Task: estimate the PBEsol result for SnCdTeSe (space group P4/mmm) (at 3 GPa).
Answer: DOS within ~0.2 eV of E<sub>F</sub> 0.180 states/eV per atom and average Fermi velocity 7.870 10⁵ m/s

Task: estimate the PET-OMAD-S (machine-learned potential) result for MgPb<sub>4</sub>S<sub>3</sub>Se<sub>2</sub> (space group I4/mmm, No. 139).
Answer: mean atomic volume 25.6 A^3/atom

Task: estimate the PBEsol result for BaBiS<sub>3</sub> (space group P-1, No. 2).
Answer: mean atomic volume 27.2 A^3/atom

Task: estimate the r2SCAN result for La2Ni2O5 (space group C2/c) (at 6 GPa).
Answer: net magnetization 0.22 μB/atom

Task: estimate the r2SCAN result for Sc2Ni2Zn (space group Immm) (-2.25% biaxial strain in the (010) plane, other dimensions held).
Answer: mean nearest-neighbor separation 2.454 Å, shortest center-to-vertex distance in the Zn coordination polyhedron 2.441 Å and d<sub>max</sub> from Zn to its first coordination shell 2.441 Å

Q: What does GW (G0W0 from r²SCAN) give for SiH4 (space group C2/c)?
A: The computed smallest valence-to-conduction band gap at the same k-point is 9.887 eV.

Q: What does r2SCAN give for SrTlO<sub>6</sub>I (space group P312, No. 149) (-1% axial strain in the [1-100] direction)?
A: The computed smallest valence-to-conduction band gap at the same k-point is 2.261 eV.

Q: What does MACE-MPA-0 (machine-learned potential) give for Mg<sub>2</sub>SnSiN<sub>4</sub> (space group I-4, No. 82)?
A: The formation energy is -0.78 eV atom⁻¹.

Q: What does r²SCAN+rVV10 give for VCu<sub>3</sub> (space group Pm-3m, No. 221)?
A: The formation energy is 0.18 eV atom⁻¹.

Task: estimate the r2SCAN result for TiMoSi<sub>6</sub>C<sub>8</sub> (space group R3m, No. 160) (under 15 GPa pressure).
Answer: mean atomic volume 10.3 A^3/atom

Task: estimate the PBEsol result for MnNi<sub>2</sub>As (space group P4/mmm, No. 123).
Answer: mean atomic volume 11.6 A^3/atom

Q: What does PBEsol give for MgCd<sub>2</sub>Te<sub>3</sub> (space group C2, No. 5) (shear strain of +1.5% between the [100] and [010] directions)?
A: The computed band gap is 0.62 eV.

Q: What does RPA@r²SCAN give for anatase-type ZrO<sub>2</sub>?
A: The formation energy is -3.62 eV atom⁻¹.
As measured, ZrO2 (baddeleyite, P21/c) has a formation enthalpy of -1100.6 kJ/mol, or -3.8022 eV/atom (298 K).

Q: What does r2SCAN give for Hg<sub>3</sub>MgS<sub>4</sub> (space group Amm2, No. 38)?
A: The mean atomic volume is 25.2 A^3/atom.

Task: estimate the HSE06 result for ZnPb<sub>4</sub>Se<sub>4</sub>Te (space group I4mm, No. 107).
Answer: computed smallest valence-to-conduction band gap at the same k-point 1.035 eV

Task: estimate the PET-OMat-S (machine-learned potential) result for Li<sub>2</sub>MgSiS<sub>2</sub>Te<sub>2</sub> (space group C2, No. 5).
Answer: lowest optical-branch frequency at the BZ center (negative for an imaginary mode) 63.76 cm^-1